First-principles data

crystal & symmetry & functional & result \\
\hline
orthorhombic GaMgYb & #62 & r²SCAN & bulk modulus 48 GPa \\
tetragonal CoNiLiO$_4$ & #91 & r2SCAN+U & net moment 0.0 μB per atom \\
trigonal TiSiO$_4$ & #152 & r2SCAN+U & calculated least direct gap 4.90 eV \\
UMg2Au2 & I4/mmm & GGA-PBE & density 10.29 g/cm³; energy above competing phases 257 meV/atom; cohesive energy 3.30 eV/atom; states at Fermi level 1.26 per eV per atom \\